r2SCAN gives hexagonal Er5Pt3 (space group P6_3/mcm, #193) a principal component of the electric field gradient at the platinum site of 7.41 ×10²¹ V/m² and a Pt quadrupolar asymmetry parameter η_Q of 0.56.
r2SCAN+rVV10 with HSE06 band edges gives Nb(110) bonded to LiAlO2(100) an n-type barrier height of 2.14 eV.
r2SCAN predicts that GaAs(110) with a PtSn4 overlayer has an interfacial energy of 0.66 J m⁻².
r2SCAN+rVV10 predicts that tetragonal Sr2SnAs2 (space group P4/mbm, #127) has a luminous transmittance of a 10 nm thick film of 44 %.